DFT results

SrZnO2 [Pnma] by DFT (r2SCAN) → phonon free energy Fph(50 K) 50 meV per atom, phonon free energy Fph(100 K) 48 meV per atom, phonon free energy Fph(200 K) 36 meV per atom, phonon free energy Fph(298 K) 14 meV per atom, phonon free energy Fph(600 K) -90 meV per atom, phonon free energy Fph(1000 K) -286 meV per atom
FeSc2VO6 [P1] by r²SCAN+U → phonon free energy Fph(50 K) 67 meV per atom, phonon free energy Fph(100 K) 66 meV per atom, phonon free energy Fph(200 K) 59 meV per atom, phonon free energy Fph(298 K) 45 meV per atom, phonon free energy Fph(600 K) -34 meV per atom, phonon free energy Fph(1000 K) -196 meV per atom
rhombohedral TlAsF6 [R-3, #148] by DFT (r2SCAN) → phonon free energy Fph(50 K) 55 meV per atom, phonon free energy Fph(100 K) 50 meV per atom, phonon free energy Fph(200 K) 31 meV per atom, phonon free energy Fph(298 K) 4 meV per atom, phonon free energy Fph(600 K) -115 meV per atom, phonon free energy Fph(1000 K) -329 meV per atom
orthorhombic TaNiP [Pnma, #62] by DFT (r2SCAN) → phonon free energy Fph(50 K) 42 meV per atom, phonon free energy Fph(100 K) 40 meV per atom, phonon free energy Fph(200 K) 26 meV per atom, phonon free energy Fph(298 K) 2 meV per atom, phonon free energy Fph(600 K) -112 meV per atom, phonon free energy Fph(1000 K) -321 meV per atom